Simulation summary

crystal	space group	system	functional	remark	result
α-Al2O3	-	Tc substitutional on Al (Tc_Al), net spin moment: 1 μB for charge +3, 2 μB for charge +2	HSE06 hybrid DFT	such values missed their lab check	Franck–Condon shift dFC in charge state +3, from the geometry of charge state +2 1.03 eV; Huang–Rhys factor in charge state +3, starting from the geometry of charge state +2 13; 1D effective phonon energy ħΩ, charge +3, +3/+2 CCD 68 meV; Franck–Condon shift dFC in charge state +2, from the geometry of charge state +3 1.09 eV; Huang–Rhys factor in charge state +2, starting from the geometry of charge state +3 14; 1D effective phonon energy ħΩ, charge +2, +3/+2 CCD 69 meV
monoclinic ZrO2	P21/c, monoclinic	Sn substitutional on Zr (Sn_Zr), net spin moment: 1 μB for charge -1, 0 μB for charge -2	HISS	one charge is never the lowest (negative U); such values missed their lab check	Franck–Condon shift dFC in charge state -1, from the geometry of charge state -2 1.26 eV; Huang–Rhys factor in charge state -1, starting from the geometry of charge state -2 25; 1D effective phonon energy ħΩ, charge -1, -1/-2 CCD 45 meV; Franck–Condon shift dFC in charge state -2, from the geometry of charge state -1 1.16 eV; Huang–Rhys factor in charge state -2, starting from the geometry of charge state -1 24; 1D effective phonon energy ħΩ, charge -2, -1/-2 CCD 43 meV
wurtzite ZnO	P63mc	P on O's site, net spin 0 μB at charge +3 and 1 μB at charge +2, in a metastable form at charge +3	DD-r²SCAN	the same atoms are lower as another defect; a lower electronic state was found; it has rearranged away from the named sites; one charge is never the lowest (negative U); from an extrapolated curve; such values missed their lab check	Franck–Condon shift dFC in charge state +2, from the geometry of charge state +3 1.79 eV
h-BN	-	H interstitial defect (H_i), net spin moment: 1 μB for charge 0, 0 μB for charge -1	DD-r²SCAN	one charge is never the lowest (negative U); such values missed their lab check	Franck–Condon shift dFC in charge state 0, from the geometry of charge state -1 0.93 eV; Huang–Rhys factor in charge state 0, starting from the geometry of charge state -1 16; 1D effective phonon energy ħΩ, charge 0, 0/-1 CCD 53 meV; Franck–Condon shift dFC in charge state -1, from the geometry of charge state 0 1.31 eV; Huang–Rhys factor in charge state -1, starting from the geometry of charge state 0 18; 1D effective phonon energy ħΩ, charge -1, 0/-1 CCD 70 meV
alpha-quartz SiO2	P3221	S on O's site next to Zr on Si's site, net spin 1 μB at charge +1 and 0 μB at charge 0	HISS	it has rearranged away from the named sites; such values missed their lab check	Franck–Condon shift dFC in charge state +1, from the geometry of charge state 0 1.66 eV; Franck–Condon shift dFC in charge state 0, from the geometry of charge state +1 1.56 eV
monoclinic HfO2	-	N–vacancy complex (N_O–V_O), at O sites with 4 Hf neighbors (average 2.20 Å) and 4 Hf neighbors (average 2.20 Å), spin moment 0 μB in the -1 charge state and 1 μB in the -2 charge state, with the -2 charge state in a metastable structure	HISS	the pair isn't bound at some charges; from an extrapolated curve; such values missed their lab check	Franck–Condon shift dFC in charge state -2, from the geometry of charge state -1 0.75 eV; Huang–Rhys factor in charge state -2, starting from the geometry of charge state -1 20